Computed values

Crystal & Symmetry & System & Theory & Result \\
\hline
orthorhombic antiperovskite Sr$_3$SiO & - & point defect $\mathrm{H_{i}}$ & the study of a defect (r2SCAN+rVV10, against HSE06's band edges) & defect's formation energy in mid-gap, under the growth that favours it 0.83 eV \\
MgB$_2$C$_2$ & #64 & point defect $\mathrm{Be_{B}}$ & the study of a defect (r2SCAN, against HSE06's band edges, with one trapped carrier's self-interaction removed) & defect's formation energy in mid-gap, under the growth that favours it 2.26 eV \\
BC$_2$N & #25 & point defect $\mathrm{H_{i}}$ & the study of a defect (r2SCAN+rVV10, against HSE06's band edges) & defect's formation energy in mid-gap, under the growth that favours it 5.01 eV \\
AgMgSeI & #29 & point defect $\mathrm{Li_{Mg}}$ & the study of a defect (r2SCAN+rVV10, against HSE06's band edges, with one trapped carrier's self-interaction removed) & defect's formation energy in mid-gap, under the growth that favours it 0.47 eV \\
Be$_2$GaAlSbAsTe$_2$ & #160 & point defect $\mathrm{Be_{Ga}}$ & the study of a defect (r2SCAN+rVV10, against HSE06's band edges) & defect's formation energy in mid-gap, under the growth that favours it -0.56 eV \\
Sr2GaSbO6 & I4/m & Na on Sr's site & the study of a defect (r2SCAN, against HSE06's band edges, with one trapped carrier's self-interaction removed) & defect's formation energy in mid-gap, under the growth that favours it 1.36 eV \\
Hf$_2$SnO$_5$ & #14 & point defect $\mathrm{Sc_{Hf}}$ & the study of a defect (r2SCAN+rVV10, against HSE06's band edges, with one trapped carrier's self-interaction removed) & defect's formation energy in mid-gap, under the growth that favours it 0.56 eV \\
InSeS & #14 & point defect $\mathrm{H_{i}}$ & the study of a defect (r2SCAN+rVV10, against HSE06's band edges) & defect's formation energy in mid-gap, under the growth that favours it 0.74 eV \\
Hf$_3$GeO$_8$ & #121 & point defect $\mathrm{Cu_{i}}$ & the study of a defect (r2SCAN, against HSE06's band edges) & defect's formation energy in mid-gap, under the growth that favours it 3.72 eV; mid-gap cost of interstitial Cu from its element 3.72 eV \\
NiB$_{48}$As$_8$ & #8 & point defect $\mathrm{H_{i}}$ & the study of a defect (r2SCAN, against HSE06's band edges) & defect's formation energy in mid-gap, under the growth that favours it 1.90 eV \\
lutetium pyrosilicate & #92 & point defect $\mathrm{F_{O}}$ & the study of a defect (r2SCAN, against HSE06's band edges) & defect's formation energy in mid-gap, under the growth that favours it 0.16 eV \\
Al2WO6 & P42/mnm & interstitial Cu & the study of a defect (r2SCAN, against HSE06's band edges) & defect's formation energy in mid-gap, under the growth that favours it 1.54 eV; mid-gap cost of interstitial Cu from its element 1.54 eV \\